Simulation summary

* Bi2Sc2Se3Te3 in Cm, at 6 GPa: PBE+D3(BJ) (remark: doubtful) cell parameter a 14.14 Å, shortest Se–X distance (X in the first shell) 2.703 Å, largest Se–ligand distance in the first coordination shell 3.191 Å
* Sc3YIn2Ga3Sb9 in P31m: DFT (PBEsol) average volume per atom 25.5 A^3/atom
* L21 Ni2CuSb: AM05 N(E) within ~0.2 eV of EF 0.489 states/eV per atom, avg. Fermi velocity vF 6.408 10⁵ m/s
* PbHfNAs in P3m1, No. 156: r2SCAN+rVV10 N(E) within ~0.2 eV of EF 0.343 states/eV per atom, avg. Fermi velocity vF 8.322 10⁵ m/s
* K3Cl2Br in P-3m1, No. 164, biaxially strained by +2% in the (0001) plane: SCAN orientationally averaged effective hole mass (harmonic average) 1.436 m0
* Na2CrV3O8 in P1, No. 1: PBE+U formation energy from the elements -2.26 eV atom⁻¹
* ordered W0.75Mo0.25Ge0.25Si1.75 in Imm2, No. 44, biaxially strained by -1.2% in the (001) plane: DFT (PBEsol) N(E) within ~0.4 eV of EF 0.145 states/eV per atom, strain energy 6.616 meV per atom, ⟨σ∥⟩ (tension positive) -6.437 GPa
* cubic perovskite BaTiO3, +2% [111] uniaxial strain: DFT (PBEsol) average electron effective mass 0.57 m0 [measured: unstrained BaTiO3 (phase not stated): electron mass = 10 m_e (smallest effective mass, slightly oxygen-deficient)]